Calculated properties

Task: estimate the r²SCAN-L result for orthorhombic Li$_{3}$CdTi$_{4}$Al$_{4}$Ga$_{4}$ (space group Fmm2) (remark: doubtful: it includes the strain energy of another functional's geometry).
Answer: mixing enthalpy with respect to Pmm2 CdTiAlGa and Pmm2 LiTiAlGa 7.927 meV/atom